Bi2O3 [P42/n]
functional: r2SCAN
ΔE$_f$: -1.27 eV/atom
experiment: Bi2O3 (P21/c): formation enthalpy -1.183 eV/atom (298 K)

LiMg$_4$SbTe$_3$ [#160]
functional: r2SCAN+rVV10
ΔE$_f$: -0.86 eV/atom

Fe$_2$GeScSiZr [#51]
functional: r2SCAN
ΔE$_f$: -0.62 eV/atom

Ba$_4$InO$_{12}$Ta$_2$Tl [#83]
functional: r2SCAN
ΔE$_f$: -2.83 eV/atom

NbMo2O8F [P21/m]
functional: HSE06+D3
ΔE$_f$: -2.12 eV/atom

O$_7$TeV$_2$ [#29]
functional: r2SCAN
ΔE$_f$: -2.03 eV/atom

Bi$_7$Cu$_7$NaO$_8$RuSe$_8$ [#6]
functional: r2SCAN
ΔE$_f$: -0.75 eV/atom

CuGe$_4$Lu$_3$NiY$_3$ [#13]
functional: r2SCAN
ΔE$_f$: -0.75 eV/atom